compound & space group & case & functional & vacuum work function [eV] \\
\hline
La$_2$Ir$_2$Ni & Immm & (100) surface plane, 6.4 Å thick & BLYP & 1.96 \\
HfZr2TiN4 & P4mm & (110) surface, 11.2 Å film & optB88-vdW & 2.73 \\